Simulation summary

crystal	space group	system	method	result
magnesium titanium chromium germanide (MgTi5Cr6Ge6)	Amm2	(0 1 1) surface plane	r2SCAN meta-GGA	γ_surf 1.97 J/m²
O3Te	C2/c	(0 1 0) surface plane	r2SCAN meta-GGA	γ_surf 0.37 J/m²
cobalt tin arsenide (Co3Sn3As4)	P21/c	-	r²SCAN+rVV10	V/N 17.6 Å³ per atom
Hf3B	P-3m1	-	r2SCAN meta-GGA	density 12.72 g/cm³; decomposition energy (negative if stable) 35 meV atom⁻¹; E_coh 6.69 eV/atom; Fermi-level density of states 0.59 per eV per atom
copper titanium tantalum oxide (CuTiTaO5)	P21/c	-	r2SCAN meta-GGA	E_form -2.65 eV/atom
RbNaO	P4/nmm	-	r2SCAN meta-GGA	magnetic moment per atom 0.00 μB per atom
C2Hf2NTa	P-3m1	-	r2SCAN meta-GGA	magnetic moment per atom 0.00 μB per atom
CGeZn	P-3m1	-	r2SCAN meta-GGA	V/N 14.9 Å³ per atom
Cs5NiBi3	Cmcm	no spin	r2SCAN meta-GGA	E_form -0.30 eV/atom
strontium bismuth magnesium selenide (SrBi2MgSe5)	Pnma	spin-unpolarized	r2SCAN meta-GGA	E_form -1.06 eV/atom
MgBe2As2	P-3m1	-	diffusion Monte Carlo on cohesion (with LDA's fixed nodes)	cohesive energy E_coh from diffusion quantum Monte Carlo 3.24 eV/atom
As2Cu4P2Ti	I4/mmm	-	r²SCAN+rVV10	E_form -0.11 eV/atom
cesium platinum selenide (Cs2Pt3Se4)	Fmmm	-	HSEsol	theoretical energy gap 2.19 eV
Li2MgSiTe4	C2/m	-	r²SCAN+rVV10	E_form -0.60 eV/atom
niobium nickel arsenide (NbNi2As3)	Pmc21	-	r²SCAN+rVV10	E_form -0.46 eV/atom
lutetium yttrium cobalt carbide (LuYCo2C2)	P-4m2	(1 0 3) surface plane	r2SCAN meta-GGA	γ_surf 2.16 J/m²
Ge2N4W	P63/mmc	-	r2SCAN meta-GGA	V/N 11.5 Å³ per atom
titanium selenide (Ti3Se4)	P63/m	(21-30) surface plane	r2SCAN meta-GGA	work function Φ 4.77 eV
MgCu4Sb	F-43m	-	r2SCAN meta-GGA	V/N 14.6 Å³ per atom
N4Si2Ti	Pnma	-	r2SCAN meta-GGA	theoretical direct band gap 2.14 eV
Li2V3AlC28S8	R-3	double counting: fixed, bands: pbesol, kelvin: 600	PBEsol+DMFT at 600 K with a fixed double counting, paramagnetic	DMFT gap in the paramagnetic phase 0.0 eV; DMFT mass enhancement 1/Z 1.87; γ per formula unit (DMFT) 66.0 mJ/(mol K²); max. long-lived local moment mz (DMFT, PM phase) 0.85 μB; largest equal-time local moment along one axis in DMFT 1.93 μB
KTiCd5	P-1	-	r2SCAN meta-GGA	V/N 23.2 Å³ per atom
zirconium platinum boride (Zr3PtB3)	C2/m	-	r2SCAN meta-GGA	E_form -0.96 eV/atom
indium gallium vanadium oxide (InGaV2O6)	C2/m	-	r²SCAN+U	max. atomic moment 1.53 μB; magnetic polarization J 0.00 T; energy of the lowest non-ferromagnetic order relative to the ferromagnetic state -27 meV per magnetic atom